Simulation summary

| formula | space group | functional | electrons per atom (filled shells, Cu 3d) | band centre from the Fermi level (filled shells, Cu 3d) [eV] | electrons per atom (filled shells, Bi 6s) | band centre from the Fermi level (filled shells, Bi 6s) [eV] | electrons per atom (filled shells, Bi 6p) | band centre from the Fermi level (filled shells, Bi 6p) [eV] |
|---|---|---|---|---|---|---|---|---|
| Sr2Cu4BiAs3 | P-4m2 | DFT (r2SCAN) | 9.8 | -3.03 | 1.8 | -11.30 | 3.6 | -3.55 |